{"formula": "RhSnTe", "sg": "P21/c", "case": "(100) surface, 11.8 Å film", "xc": "PBEsol", "remark": "doubtful: the gap is so narrow that the bands may be crossed or inverted", "calculated Eg (direct) [eV]": 0.227}
{"formula": "orthorhombic CuSbS", "sg": "Pnma, orthorhombic", "xc": "HSE06", "calculated Eg (direct) [eV]": 0.695}
{"formula": "tetragonal BeCu2Br4(100) surface", "sg": "I-42m, tetragonal", "case": "11.2 Å thick film", "xc": "HSE06", "calculated Eg (direct) [eV]": 3.916}
{"formula": "BiIn3Sb2Te9", "sg": "Cm", "xc": "rev-vdW-DF2", "remark": "doubtful: the gap is so narrow that the bands may be crossed or inverted", "calculated Eg (direct) [eV]": 0.262}